Calculations on Ga₆Ni₄La in P6̄m2 with r²SCAN yield an average volume per atom of 15.0 Å³/atom. Calculations on the (110) surface of GaAl4Sb5 in Imm2 with r²SCAN yield a surface energy per unit area of 0.76 J m-2. Calculations on the (111) facet of ZnAgCa₂ in P4/mmm with r2SCAN+rVV10 (remark: perhaps lowered by a distortion) yield a surface energy per unit area of 0.85 J m-2. With G0W0 from r2SCAN (with r2SCAN's spin-orbit coupling added), we obtain for In₂TeS₄ in I4/m a computed minimum direct band gap (G0W0+SOC) of 2.96 eV and a computed G₀W₀+SOC gap difference Eg(direct) − Eg(fundamental) of 0.31 eV. Calculations on arsenic telluride (As₂Te₃) in P2₁/c with r2SCAN+rVV10 yield a computed band gap of 0.75 eV. As measured, As2Te3 (P21/c) has a band gap of 1.0 eV. Calculations on Al₂Ru₃Ge in Cmmm with r²SCAN yield an average volume per atom of 13.3 Å³/atom. With HSEsol, we obtain for ZnIn2SnP4 in I-42m an average volume per atom of 23.6 Å³/atom. With HSE06, we obtain for Bi8CdGe7Se20 in P3m1 a computed band gap of 0.94 eV. Calculations on GaTi3N2 in P63/mmc with r²SCAN yield a shear elastic modulus of 128 GPa and a Young's modulus (Y) of 315 GPa. Calculations on the (121) facet of Ga₅Ni₂La in Immm (spin-restricted) with r²SCAN yield a surface energy per unit area of 1.22 J m-2. Calculations on MgZn3Te4 in Pmn21 with r2SCAN+rVV10 yield a B0 of 48 GPa. Calculations on the (310) facet of PdLu₂O₄ in Cmce with r²SCAN yield a surface energy per unit area of 1.61 J m-2.